Calculated properties

Formula, Space group, System, Theory, Remark, Result
AcCuF6, C2/m, at 10 GPa, r2SCAN, -, maximum zone-centre phonon frequency ω_max of the modelled cell 634.8 cm^-1; largest local spin magnetic moment μ_spin 1.236 μ_B
Mg₂SrSb₂, P3̄m1, -, r2SCAN, -, maximum zone-centre phonon frequency ω_max of the modelled cell 252.3 cm^-1
Bi₂Sb₂SeTe₅, C2/m, -, LDA, -, maximum zone-centre phonon frequency ω_max of the modelled cell 161.1 cm^-1
Pt4Al, I4/m, -, PET-OMat-S (machine-learned potential), -, maximum zone-centre phonon frequency ω_max of the modelled cell 242.9 cm^-1
CaO (quicklime), -, -, r²SCAN+D4, -, maximum zone-centre phonon frequency ω_max of the modelled cell 399.9 cm^-1
CdInMn, Pmmm, on the lattice of MnInAl, PET-OMat-S (machine-learned potential), -, maximum zone-centre phonon frequency ω_max of the modelled cell 300.0 cm^-1
NbTaRb₂S₆, Imm2, -, r2SCAN, "doubtful: the cells may differ in a second way, such as a distortion that only some of them made, so their differences needn't come from the stated change", maximum zone-centre phonon frequency ω_max of the modelled cell 498.7 cm^-1
HgZn3SeTe2S, Pm, -, LDA, -, maximum zone-centre phonon frequency ω_max of the modelled cell 304.7 cm^-1
ZrRb₂ClI₂Br₃, Fmm2, -, PET-MAD-S 1.6 (machine-learned potential), -, maximum zone-centre phonon frequency ω_max of the modelled cell 307.7 cm^-1
PbCs₂ClI₅, I4mm, -, HSE06, -, maximum zone-centre phonon frequency ω_max of the modelled cell 227.8 cm^-1
MoW2N6, C222, -, MACE-MPA-0 (machine-learned potential), -, maximum zone-centre phonon frequency ω_max of the modelled cell 1035 cm^-1; formation energy referenced to the P6422 phases of WN₂ and MoN₂ 4.789 meV/atom
Lu2O2Se, P-3m1, -, r2SCAN, -, maximum zone-centre phonon frequency ω_max of the modelled cell 528.8 cm^-1
normal spinel magnesium orthostannate, Fd3̄m, -, PBEsol, -, maximum zone-centre phonon frequency ω_max of the modelled cell 699.8 cm^-1
chalcopyrite silver aluminium sulfide, -, -, PET-OMAD-S (machine-learned potential), -, maximum zone-centre phonon frequency ω_max of the modelled cell 432.3 cm^-1
VMgO₂, C2/m, +2% uniaxial strain along [100], LC-ωPBE, -, "maximum zone-centre phonon frequency ω_max of the modelled cell 576.9 cm^-1; largest local spin magnetic moment μ_spin 2.393 μ_B; E_strain 3.130 meV/atom; uniaxial stress (+ tensile, − compressive) 5.170 GPa"
PdTlCsS₂, Cm, -, r2SCAN, -, maximum zone-centre phonon frequency ω_max of the modelled cell 318.7 cm^-1
rhombohedral perovskite lanthanum cobaltite, -, -, r2SCAN, -, maximum zone-centre phonon frequency ω_max of the modelled cell 680.4 cm^-1
Ga3SbN2, Cmc21, -, PBEsol, -, maximum zone-centre phonon frequency ω_max of the modelled cell 577.9 cm^-1; formation energy referenced to the P63mc phases of GaN and GaSb 271.3 meV/atom
InMnAg₂O₄, C2/m, -, MACE-MPA-0 (machine-learned potential), -, maximum zone-centre phonon frequency ω_max of the modelled cell 553.3 cm^-1
ThCs₂Cl₅I, I4mm, -, MACE-MPA-0 (machine-learned potential), -, maximum zone-centre phonon frequency ω_max of the modelled cell 273.8 cm^-1
PbSnBa₂O₆, C2/m, -, LDA, -, maximum zone-centre phonon frequency ω_max of the modelled cell 680.5 cm^-1
AgCu₇O₄, C2/m, -, r2SCAN, -, maximum zone-centre phonon frequency ω_max of the modelled cell 696.4 cm^-1
CoFeTaSi, F4̄3m, -, PET-OMat-S (machine-learned potential), -, maximum zone-centre phonon frequency ω_max of the modelled cell 316.8 cm^-1
Al₂Au₂TiZr, C2/m, -, PET-OMat-S (machine-learned potential), -, maximum zone-centre phonon frequency ω_max of the modelled cell 325.9 cm^-1
Cu₂TlCsBr₂Cl₂, C2, -, HSE06, doubtful: it relaxed to a cell whose proportions differ from the given one's by over 8%, maximum zone-centre phonon frequency ω_max of the modelled cell 384.1 cm^-1; formation energy referenced to the I222 phases of CsTlCu₂Cl₄ and CsTlCu₂Br₄ 2.83 meV/atom
Rh4Ni, C2/m, -, PET-OMat-S (machine-learned potential), -, maximum zone-centre phonon frequency ω_max of the modelled cell 253.4 cm^-1
NbGaPd2, F222, -, MACE-MPA-0 (machine-learned potential), doubtful: it relaxed to a cell whose proportions differ from the given one's by over 8%, maximum zone-centre phonon frequency ω_max of the modelled cell 193.2 cm^-1; formation energy referenced to the I4/mmm phases of NbPd₃ and NbGa₃ 24.87 meV/atom
cubic boron arsenide, -, -, r2SCAN, -, maximum zone-centre phonon frequency ω_max of the modelled cell 696.9 cm^-1
InSbTe₂Se, P2₁/m, -, PET-OMat-S+D3(BJ) (machine-learned potential), -, maximum zone-centre phonon frequency ω_max of the modelled cell 210.6 cm^-1
In₂KBr₃, Immm, -, r2SCAN, -, maximum zone-centre phonon frequency ω_max of the modelled cell 127.0 cm^-1
VTiN₂, C2/m, -, SevenNet-0 (machine-learned potential), -, maximum zone-centre phonon frequency ω_max of the modelled cell 532.8 cm^-1
InNbHf₂, Cmmm, -, MACE-MPA-0 (machine-learned potential), -, maximum zone-centre phonon frequency ω_max of the modelled cell 162.3 cm^-1